| Formula | System | Method | Remark | Result |
|---|---|---|---|---|
| am-InGaZnO4 | O atom (neighbours Ga at 1.86 Å (which has 3 O), In at 2.10 Å (6 O), In at 2.25 Å (6 O); 2.81 Å from the defect) at interstitial H (charge -1; as H on metal; nearest metals Ga at 1.6 Å, Zn at 2.9 Å, Ga at 3.2 Å, In at 3.2 Å and Ga at 3.3 Å) | r2SCAN ΔSCF | not checked against measurements; a learned potential made the glass; usually not the lowest form at this charge; without the cell's charged background, about 0.2 eV higher per unit of positive charge | O 1s BE shift vs. mean O BE of the defect-free film -0.62 eV |
| amorphous SiBCN with 8% H (modelled as Si28B24N54C8H10) | reaction B-N + H2 → B-H + H-N of one molecule with one B-N bond, at the bond with the lowest transition state found | rev-vdW-DF2 on r2SCAN+rVV10 geometries | barely checked against measurements; the glass is a bond-switching model; this glass's gap and easiest reactions may be those of defects; probably about 0.2 eV too low, to judge by coupled cluster on molecules | transition-state energy above the molecule's lowest state beside the bond 0.84 eV |